When Rb2KWS4 [I-42m] is calculated with GGA-PBEsol, the atomic volume is 29.8 Å3/atom.
We ran PBEsol+DMFT on TaVWRu [P4mm] and found that its largest local d moment surviving at long times in the paramagnet is 0.129 μB, its max. d-shell μ_inst is 1.812 μB and its ratio of the quasiparticle effective mass to the band mass is 1.120.
When BeZn4S2Se3 [R3m] is calculated with MACE-MPA-0 (machine-learned potential) (remark: without LO-TO splitting), the highest optical phonon frequency at Γ is 533 cm^-1.
When OsRuFe2P8 [C2/m] (+2% uniaxial strain along [001], other dimensions held) is calculated with TASK, the calculated E_g is 0.60 eV.
We ran BLYP on SrCuO2 [Cmcm] (+1.2% shear strain between [010] and [001]) and found that its electronic density of states near the Fermi level (within about 0.2 eV) is 0.174 states/eV per atom.
We ran GGA-PBEsol on SrCu2Te2 [P-3m1] (remark: doubtful) and found that its conduction-band effective mass is 0.18 m_0.
When BaSrAg2P2 [P-3m1] is calculated with HSE, the calculated E_g is 0.76 eV.
When Mn3FeAl4 [P4/mmm] is calculated with r²SCAN (remark: doubtful: it relaxed to a cell whose proportions differ from the given one's by over 8%), the atomic volume is 13.1 Å3/atom.
When CoPtSi2 [Pmn21] is calculated with GGA-PBEsol, the electronic density of states near the Fermi level (within about 0.2 eV) is 0.199 states/eV per atom, the Voigt–Reuss–Hill shear modulus is 99.94 GPa, the VRH Young's modulus is 257.6 GPa, the Poisson's ratio (Hill) is 0.289, the polycrystalline longitudinal elastic wave velocity v_l is 5.868 km/s and the v_t (polycrystal) is 3.197 km/s.
When MgScZnGa [Pmmm] is calculated with r²SCAN (remark: without LO-TO splitting), the highest optical phonon frequency at Γ is 279 cm^-1.
We ran TASK on strontium hexafluoroplumbate(IV) [R-3m] and found that its conduction-band effective mass is 0.92 m_0.
We ran GGA-PBEsol on Ti2Pt2GeSi [R3m] ((0001) in-plane biaxial strain of -3%) and found that its atomic volume is 16.3 Å3/atom.